Computed values

Q: What does r2SCAN on r2SCAN+rVV10 geometries give for Al in place of Hf at the 180° domain wall on (110) in polar orthorhombic (Pca21) Hf0.5Zr0.5O2 (with the tetragonal pattern reversed and the polar layers in register, cations ordered in planes that alternate along c, charge -1, defect at (0.5, 0.5, 0) of the non-polar parent's cell, one defect per 74 Å² of wall, wall moving with oxygen crossing the cation plane) (remark: not checked against measurements; depends on the cell's width; uncorrected for its images' field, which can attract the wall)?
A: The ΔE‡ of the domain-wall step through the defect, easier direction is 0.280 eV, the activation energy of the single wall step that crosses the defect, taken in the harder direction is 0.539 eV, the overall energy barrier for the domain wall to pass the defect, easier direction is 0.517 eV and the overall activation energy for the domain wall to cross the defect, harder direction is 0.644 eV.

Task: estimate the DFT-r2SCAN result for an O atom (bonded to 4 Zn; 3.73 Å from the defect) at interstitial H (charge +1; as a hydroxyl; nearest metals Ga at 2.4 Å, Zn at 2.5 Å, Zn at 2.5 Å, Zn at 2.6 Å and Zn at 2.8 Å) in amorphous Ga-Zn oxide (Ga:Zn = 1:2) (remark: such values missed their lab check; a learned potential made the glass; includes a lasting rearrangement of the glass; the sign means little, as η is near 1).
Answer: C_Q (e²qQ/h) of ¹⁷O -2.79 MHz and EFG asymmetry parameter η 0.95

Task: estimate the ωB97M-V/SMD//B3LYP-D4 with 12 explicit outer waters result for the complexation of aqueous [Zr(C2O4)(OH)2(H2O)3] by C2H2O4 to form [Zr(C2O4)2(H2O)4] with loss of H2O (ligand, in any protonation state: oxalate) (remark: not checked against measurements, and ωB97M-V/SMD's mean absolute error on binding constants is 1.8 log units).
Answer: log K value for the reaction at 25 °C 10.1 and ΔG°_rxn(25 °C) -57.4 kJ mol⁻¹

Task: estimate the r2SCAN + T-matrix and Boltzmann transport result for a substitutional W atom in cubic carbon (Fd-3m) (neutral defect with 2 unpaired electrons, concentration 1 × 10²⁰ cm⁻³) (remark: this method missed its lab check; leaves out scattering by the defect's spin or reorientation).
Answer: ⟨τph-def⁻¹⟩ at 4 THz (mass difference only) 26 ns⁻¹, ⟨τph-def⁻¹⟩ at 6 THz (mass difference only) 1400 ns⁻¹, ⟨τph-def⁻¹⟩ at 8 THz (mass difference only) 240 ns⁻¹, ⟨τph-def⁻¹⟩ at 12 THz (mass difference only) 75 ns⁻¹, ⟨τph-def⁻¹⟩ at 16 THz (mass difference only) 54 ns⁻¹ and ⟨τph-def⁻¹⟩ at 24 THz (mass difference only) 76 ns⁻¹

Task: estimate the RPBE//rev-vdW-DF2 result for the reaction cyclo[CCCHCHCH]* → CHCHCCCH* on Co/Si-terminated CoSi(100) precovered with 16.2 Si per nm² (surface cell area 1.17 nm²) (remark: the barrier may be far too high, as the path may not begin at the reactant's lowest pose; the surface itself rearranges; the layer rearranges into a lower form than its reference; the layer is metastable).
Answer: coverage-induced shift of the transition-state energy from its clean-surface value, both relative to the gas phase 0.24 eV

Task: estimate the ωB97M-V//ωB97X-D3(BJ) result for the gas-phase dissociative electron attachment e⁻ + SiCl2(OtBu) → SiCl(OtBu)⁻ + Cl (remark: not checked against measurements).
Answer: Eth (thermochemical, 0 K) 2.31 eV

Q: What does transition-state theory on PBE0-D3(BJ) with Lindemann falloff give for the gas-phase reaction Al(CH3CH(CH2)CH3)2(EtCp) → Al(CH3CH(CH2)CH3)(EtCp)(CH3) + CH3CHCH2 (remark: the same calculation in ωB97M-V missed its lab check on main-group rates; a bond opens before this saddle, over an unknown barrier)?
A: The log10 of the upper limit to the rate constant in s⁻¹ at 300 °C in 100 Pa of N2 is -3.2.

Task: estimate the DFT-r2SCAN result for a substitutional As impurity at the N site in β-silicon nitride (at the N site with 3 Si neighbors (average distance 1.74 Å), spin moment 1 μB in the -1 charge state and 0 μB in the -2 charge state, with the -1 charge state in a metastable structure) (remark: one charge is never the lowest (negative U); such energies were too low in their lab check).
Answer: classical (Franck-Condon) emission energy for radiative electron capture at charge -1 1.03 eV, vertical optical transition energy for electron ionization at q = -2 2.77 eV, Eem^vert (h⁺ capture, initial q = -2) 2.22 eV and vertical absorption energy for exciting a valence band electron to the defect at charge -1 3.96 eV

Task: estimate the rev-vdW-DF2 result for atomic nitrogen incorporated interstitially just below the (111)-oriented Ir surface (N coverage 5.2 atoms/nm² (3 per cell), most weakly bound atom at its most stable site 2.15–4.3 Å below the surface, the rest staying adsorbed).
Answer: maximum host displacement Δr_max due to all N atoms in the cell 0.46 Å and total host strain energy E_strain from all N atoms in the cell 2.15 eV

Task: estimate the RPBE-D3//r2SCAN+rVV10 result for HCOOH adsorbed at the bare (101) facet of anatase-phase TiO2 (undissociated, 0.86 molecules/nm²).
Answer: energy of adsorption, negative when adsorption is favorable -0.90 eV

Q: What does harmonic transition-state theory on optB88-vdW//rev-vdW-DF2 give for the surface reaction NH3_ads + O_ads → NH2_ads + OH_ads on Ru/Si-terminated CsCl-structure RuSi(110) (remark: the same calculation in rev-vdW-DF2 missed its lab check on barriers)?
A: The lg(kf/s⁻¹) at 200 °C, site-normalised, unit coverages is 4.9, the lg(kf/s⁻¹) at 300 °C, site-normalised, unit coverages is 6.1, the lg(kf/s⁻¹) at 400 °C, site-normalised, unit coverages is 6.9 and the base-10 logarithm of the per-site reverse rate constant in s⁻¹ at 300 °C and unit coverages is 9.1.

Q: What does transition-state theory on optB88-vdW//r2SCAN+rVV10 give for the reaction C4H10O3P* + H2O → BuPO3H2 + OH* at a full inhibitor layer of butylphosphonic acid (bound by BuPO3H2 → PC4H10O3* + ½ H2; 5.7 per nm²) on Ru (0001), bare (1.57 nm² surface unit cell, gas-phase pressure of 10 Pa) (remark: r2SCAN+rVV10 missed its lab check on layers' densities and losses; a higher saddle may lie on the way; a lower path may exist; includes a rearrangement of the surface)?
A: The Arrhenius activation energy of the reaction from the adsorbed state at 250 °C is 1.72 eV and the log10 of the rate constant from the adsorbed state in s⁻¹ at 250 °C is -3.3.

Q: What does ωB97M-V without VV10//ωB97X-D3(BJ) give for gaseous SiH2(AsH3) (name: (arsine)dihydridosilicon)?
A: The net dipole moment is 3.44 D.

Task: estimate the rev-vdW-DF2 result for amidinate ligand loss Al(Me-amd)(C2H5)2* → Al(C2H5)2* + Me-amd* on mixed Al/Ir-terminated IrAl(110) (Me-amd: N,N'-dimethylacetamidinate).
Answer: TS Al···N distance (bond cleavage) 3.49 Å, abs(ν_imag) at the TS, rigid slab 23 cm-1, net Bader charge of the adsorbate at the transition state 0.03 e and zero-point energy correction to the forward activation energy -0.06 eV

Q: What does r2SCAN with HSE06 band edges give for a substitutional In impurity at the Sc site in cubic scandia (lattice site of multiplicity 8 and Wyckoff letter a, bonded to 6 O, bond lengths averaging 2.12 Å) (remark: such peaks were too low in GaN)?
A: The emission peak energy for radiative hole capture in charge state -2 is 3.45 eV.

Q: What does PBEsol + transition-state theory with r2SCAN vibrations give for substitutional Al on the Zr sublattice paired with a single Zr vacancy in orthorhombic ZrAl (Cmcm) (remark: the same calculation in r2SCAN missed its lab check on diffusion in compounds; its lowest form is Al vacancy plus 2 × Al on Zr's site; a lower path may exist)?
A: The base-10 logarithm of the b-axis defect diffusivity in cm²/s at 300 °C is -19.3.